First-principles data

DFT (r2SCAN) predicts that HgInPTe [R3m] (+1.5% biaxial strain in the (10-10) plane) has a calculated E$_{gap}$ of 0.0 eV.

hybrid DFT (HSE06) predicts that Sc$_{2}$LaCs$_{3}$S$_{6}$ [Cm, monoclinic] has an arithmetic mean of the Voigt and Reuss shear moduli of 23.59 GPa, an E$_{VRH}$ of 60.01 GPa, a largest normal-mode wavenumber at the simulation cell's Brillouin-zone center of 293.0 1/cm, an E$_{mix}$ (ref. CsScS$_{2}$ and CsLaS$_{2}$, both R3m) of 20.46 meV per atom, a Poisson's ratio (Voigt–Reuss–Hill average) of 0.272 and a polycrystalline longitudinal sound velocity of 4.322 km/s.